fluorosilicate glass (SiOF) with 7% F (modelled as Si36F8O68), one NH3 molecule, at one cell's bottleneck, in a ring of 8 Si and 8 O atoms, centred 2.28 Å from the nearest atom of the undisturbed glass, closest contact H to O 2.07 Å, at the transition state by r2SCAN+rVV10 (remark: the glass is a bond-switching model) -> harmonic wavenumber of the guest with the glass held still (7th highest mode) 390 cm-1, harmonic wavenumber of the guest with the glass held still (8th highest mode) 340 cm-1, harmonic wavenumber of the guest with the glass held still (9th highest mode) 300 cm-1, harmonic wavenumber of the guest with the glass held still (10th highest mode) 200 cm-1, harmonic wavenumber of the guest with the glass held still (11th highest mode) 150 cm-1